Computed values

SevenNet-0+D3(BJ) (machine-learned potential) run on rhombohedral ordered GaSe₀.₅S₀.₅ (R3m, rhombohedral) finished: lowest optical phonon frequency at Γ (imaginary shown as negative) = 45.30 cm^-1
GGA-PBE run on tetragonal Mn₂HgTe₃ (I4̄m2, tetragonal), spins alternating (100) planes finished: net spin moment = 0.00 μB/atom
GGA-PBE run on monoclinic Mo₅Ag (P2/m, monoclinic), +1% uniaxial strain along [001] finished: volume per atom = 16.1 Å³/atom
GFN1-xTB (tight binding) run on cubic NiSi₂ (nickel disilicide) (Fm3̄m, cubic), +2% biaxial strain in the (001) plane, other dimensions held finished: energy relative to the unstrained structure = 6.932 meV/atom, mean in-plane stress σ∥ (positive = tensile) = 3.433 GPa